Simulation summary

* MgCdO2 (Fd-3m): r2SCAN effective mass of electrons 0.26 m_0
* Tl4Ba3S5 (P-3m1): r2SCAN+rVV10 effective mass of electrons 0.81 m_0
* HgAs2O6 (P-31m): r2SCAN effective mass of electrons 0.24 m_0
* InSCl (R-3m): r2SCAN effective mass of electrons 0.57 m_0
* TlAlSe2 (I4/mcm): r2SCAN effective mass of electrons 0.30 m_0
* CdSb2S3Br2 (C2/m): r2SCAN+D4 effective mass of electrons 0.42 m_0
* Ca5Sb2O2 (Pbam): r2SCAN, without spin-orbit coupling effective mass of electrons 0.38 m_0
* Y2Se3Br (C2/m): r2SCAN effective mass of electrons 0.58 m_0
* GaSI (Pca21): r2SCAN effective mass of electrons 0.63 m_0
* Zn5Se4I2 (P-4m2): r2SCAN effective mass of electrons 0.19 m_0
* Ag2InAlTe4 (I-4), carriers: electrons: HSE06 with spin-orbit coupling where it matters effective mass of electrons 0.13 m_0
* Mg2ZnO3 (I4/mmm): r2SCAN effective mass of electrons 0.33 m_0
* KMg2Zn2P3 (R-3m): PBEsol effective mass of electrons 0.43 m_0
* BaSrHfGeO6 (F-43m): r2SCAN effective mass of electrons 0.46 m_0
* 2H-MoS2 (P63/mmc): r2SCAN+D4 effective mass of electrons 0.70 m_0; vs experiment: MoS2 (P63/mmc): electron mass 0.85 m_e (approximate, electron-doped surface layer, density of order 1e13 cm-2, ARPES)
* KNbN2 (Pbca): r2SCAN effective mass of electrons 1.19 m_0
* Li8CeO6 (R-3): r2SCAN (remark: or more) effective mass of electrons 50.00 m_0
* Y2In4O9 (P-3c1): r2SCAN effective mass of electrons 0.32 m_0
* Cd3Te2I2 (P-4m2): r2SCAN+rVV10 effective mass of electrons 0.18 m_0
* LiSnN (P63mc): r2SCAN effective mass of electrons 0.44 m_0
* K2CuVSe4 (Fddd): r2SCAN effective mass of electrons 2.36 m_0
* CsAuO2 (Cmcm): r2SCAN effective mass of electrons 2.09 m_0
* InGa2BO6 (Pnma): r2SCAN effective mass of electrons 0.32 m_0
* HfSn2O4 (P21/c): r2SCAN effective mass of electrons 0.62 m_0
* USb2O6 (C2/m): r2SCAN+rVV10 effective mass of electrons 15.72 m_0
* alpha-MnSe (Fm-3m): r2SCAN effective mass of electrons 1.19 m_0
* GeIBr (Pmmn): r2SCAN effective mass of electrons 0.20 m_0
* cubic double perovskite Cs2AgSbI6: r2SCAN+rVV10 effective mass of electrons 0.21 m_0
* MgSnN2 (R-3m): r2SCAN effective mass of electrons 0.21 m_0
* ZnCN2 (I-42d): r2SCAN effective mass of electrons 0.79 m_0
* Ge2TeI2 (R-3m): r2SCAN effective mass of electrons 0.62 m_0
* In2TeSe2 (Cc): r2SCAN+rVV10 effective mass of electrons 0.15 m_0